{"compound": "Nb3W", "space_group": "R-3m", "system": "neutral W-on-Nb antisite, 32-atom cell", "method": "DFT (PBEsol)", "density of states within about 0.4 eV of the Fermi level [states/eV per atom]": 1.081}
{"compound": "Ag12Zn3Ga", "space_group": "P4/mmm", "method": "hybrid DFT (HSE06)", "density of states within about 0.4 eV of the Fermi level [states/eV per atom]": 0.249}